Simulation summary

With r2SCAN on HSE06 geometries, we obtain for the indium–selenium complex (In_{Si}–Se_{Si}) in diamond cubic Si (charge 0, spin 1/2, about C3v symmetry, nucleus: Si with 4 Si at 2.35 to 2.36 Å, 5.82 Å from the atom with the most spin, mean of 6 alike) (remark: probably depends on the cell's size; the isotropic part lacks core polarization) an isotropic hyperfine interaction with the ²⁹Si nucleus of -19.4 MHz and a silicon-29 dipolar hyperfine coupling constant (A∥ − A_iso)/2 of -0.59 MHz.
With DD-PBE0 on HSE06 geometries, we obtain for B on C's site next to P on C's site in 4H-SiC (P63mc) (4H polytype, charge +1, spin 1/2, on the quasi-cubic site of C and the quasi-cubic site of C, about C1 symmetry, nucleus: Si with 4 C at 1.88 to 1.90 Å, 4.76 Å from the atom with the most spin) (remark: the isotropic part lacks core polarization) an isotropic hyperfine interaction with the ²⁹Si nucleus of -5.57 MHz and a silicon-29 dipolar hyperfine coupling constant (A∥ − A_iso)/2 of -3.03 MHz.